Computed values

Calculations on a nickel-for-titanium substitution (Ni_Ti) in tetragonal SrTiO₃ (I4/mcm, #140) (charge -1, spin 1/2, about C1 symmetry, nucleus: Ni with 6 O at 1.90 to 2.06 Å, part of the defect and with the most spin) with PBEsol on HSE06 geometries (remark: transition-metal guests' couplings missed their lab check; much of the isotropic part may be the PAW potential's error; some of the distortion may be the host's own; the orbital term is left out, and may be large) yield an isotropic ⁶¹Ni hyperfine coupling a of 40.5 MHz.